Simulation summary

h-AlN (layers fixed flat) with 8.33% B on the cation sublattice in fully substituted c-axis columns, variable-cell relaxation to zero stress, Al44B4N48 supercell by DFT-PBEsol (remark: not checked against measurements) => ΔE vs. wurtzite (B4) 285.5 meV per formula unit
zinc blende GaN doped with 33.3% Gd on the cation sites, fully relaxed, single Ga32Gd16N48 SQS by DFT (LDA) (remark: not checked against measurements) => ΔE vs. wurtzite (B4) 60.9 meV per formula unit
layered hexagonal (held flat) Al0.67Sc0.33N with Lu on 2.08% of the cation sites, stress-free, one quasi-random Al31Sc16LuN48 cell by DFT (LDA) (remark: not checked against measurements) => ΔE vs. wurtzite (B4) 30.0 meV per formula unit
rock salt AlN with B on 4.17% of the cation sites, stress-free, one quasi-random Al46B2N48 cell by DFT-PBEsol (remark: the same calculation in r2SCAN+rVV10 missed its lab check) => ΔE vs. wurtzite (B4) 264.4 meV per formula unit
layered hexagonal (held flat) AlN with In on 16.7% of the cation sites, stress-free, one quasi-random Al40In8N48 cell by DFT-PBEsol (remark: not checked against measurements) => ΔE vs. wurtzite (B4) 279.3 meV per formula unit
rock salt-type Al0.75Sc0.25N:La (8.33% of cations), fully relaxed, single Al32Sc12La4N48 SQS by DFT (LDA) (remark: the same calculation in r2SCAN+rVV10 missed its lab check) => ΔE vs. wurtzite (B4) 187.3 meV per formula unit
layered hexagonal (held flat) Al0.67Sc0.33N with In on 8.33% of the cation sites, stress-free, one quasi-random Al28Sc16In4N48 cell by DFT (LDA) (remark: not checked against measurements) => ΔE vs. wurtzite (B4) 58.0 meV per formula unit
held-flat layered hexagonal Al0.75Sc0.25N with O on the anion sublattice (6.25% of sites) and compensating vacancies on the cation sublattice (2.08% of sites), fully relaxed, single Al35Sc12N45O3 SQS by DFT (r2SCAN) (remark: not checked against measurements) => ΔE vs. wurtzite (B4) 130.4 meV per formula unit
zinc blende ZnO doped with 50% Cd on the cation sites, fully relaxed, single Zn24Cd24O48 SQS by DFT (LDA) (remark: not checked against measurements) => ΔE vs. wurtzite (B4) 14.0 meV per formula unit
zinc blende ZnO with Sc on 4.17% of the cation sites and compensating vacancies on 2.08% of the cation sites, stress-free, one quasi-random Zn45Sc2O48 cell by r2SCAN+rVV10 (remark: not checked against measurements) => ΔE vs. wurtzite (B4) 21.1 meV per formula unit
rock salt AlN with Dy on 16.7% of the cation sites, stress-free, one quasi-random Al40Dy8N48 cell by DFT (r2SCAN) (remark: the same calculation in r2SCAN+rVV10 missed its lab check) => ΔE vs. wurtzite (B4) 432.5 meV per formula unit
layered hexagonal (held flat) GaN with Sc on 50% of the cation sites, with the dopants filling adjacent basal planes in turn, stress-free, Ga24Sc24N48 cell by DFT (LDA) (remark: not checked against measurements) => ΔE vs. wurtzite (B4) 61.5 meV per formula unit
rock salt-type ZnO:Cd (25% of cations), fully relaxed, single Zn36Cd12O48 SQS by DFT (LDA) (remark: the same calculation in r2SCAN+rVV10 missed its lab check) => ΔE vs. wurtzite (B4) 174.5 meV per formula unit
cubic rocksalt (B1) GaN with magnesium and hafnium substituting 4.17% and 4.17% of the cations, respectively, fully relaxed, single Ga44Mg2Hf2N48 SQS by HSE06 on r2SCAN+rVV10 geometries (remark: the same calculation in r2SCAN+rVV10 missed its lab check) => ΔE vs. wurtzite (B4) 820.3 meV per formula unit
cubic rocksalt (B1) AlN with calcium and silicon substituting 8.33% and 8.33% of the cations, respectively, fully relaxed, single Al40Ca4Si4N48 SQS by DFT (LDA) (remark: the same calculation in r2SCAN+rVV10 missed its lab check) => ΔE vs. wurtzite (B4) 227.7 meV per formula unit
Ga0.75Sc0.25N with 25% cation-site Al doping in the layered-hexagonal (h-BN-type) phase, layers held planar, fully relaxed, single Ga24Sc12Al12N48 SQS by DFT (r2SCAN) (remark: not checked against measurements) => ΔE vs. wurtzite (B4) 234.1 meV per formula unit
(Zn, O)-codoped zb-Al0.75Sc0.25N (Zn on 4.17% of cation sites, O on 4.17% of anion sites), fully relaxed, single Al34Sc12Zn2N46O2 SQS by r2SCAN+rVV10 (remark: not checked against measurements) => ΔE vs. wurtzite (B4) 96.7 meV per formula unit
rock salt-type ZnO:Cd (33.3% of cations), fully relaxed, single Zn32Cd16O48 SQS by HSE06 on r2SCAN+rVV10 geometries (remark: the same calculation in r2SCAN+rVV10 missed its lab check) => ΔE vs. wurtzite (B4) 212.5 meV per formula unit
layered hexagonal (held flat) Al0.75Sc0.25N with Zr on 12.5% of the cation sites and compensating vacancies on 4.17% of the cation sites, stress-free, one quasi-random Al28Sc12Zr6N48 cell by r2SCAN+rVV10 (remark: not checked against measurements) => ΔE vs. wurtzite (B4) 70.0 meV per formula unit
rock salt-type ZnO:Mg (75% of cations), fully relaxed, single Mg36Zn12O48 SQS by DFT (r2SCAN) (remark: the same calculation in r2SCAN+rVV10 missed its lab check) => ΔE vs. wurtzite (B4) -116.1 meV per formula unit
AlN in the flat-layer P6_3/mmc-type hexagonal structure (planarity imposed), with Zn on 25% and Si on 25% of cation sites, fully relaxed, single Al24Zn12Si12N48 SQS by HSE06 on r2SCAN+rVV10 geometries (remark: not checked against measurements) => ΔE vs. wurtzite (B4) 388.4 meV per formula unit
zinc blende GaN doped with 8.33% Sc on the cation sites, fully relaxed, single Ga44Sc4N48 SQS by DFT (r2SCAN) (remark: not checked against measurements) => ΔE vs. wurtzite (B4) 22.7 meV per formula unit
zinc blende Al0.75Sc0.25N with Ti on 18.8% of the cation sites and compensating vacancies on 6.25% of the cation sites, stress-free, one quasi-random Al24Sc12Ti9N48 cell by r2SCAN+rVV10 (remark: not checked against measurements) => ΔE vs. wurtzite (B4) 123.5 meV per formula unit
layered hexagonal (held flat) GaN with Sc on 33.3% of the cation sites, with the dopants filling whole columns along c, stress-free, Ga32Sc16N48 cell by r2SCAN+rVV10 (remark: not checked against measurements) => ΔE vs. wurtzite (B4) 211.7 meV per formula unit